Computed values

r²SCAN+SOC gives the (001) surface plane of SrRbCl₃ [Pnma, no. 62] (3.8-Å-thick slab) an EA of 1.57 eV.